DFT-r2SCAN run on Ba₂PtInO₆ (Fm3̄m, No. 225) finished: log moment slope with log volume = 0.11, hydrostatic bulk modulus = 153 GPa
DFT-r2SCAN run on Ti3V3Sb2 (Pmm2) finished: log moment slope with log volume = 5.16, hydrostatic bulk modulus = 114 GPa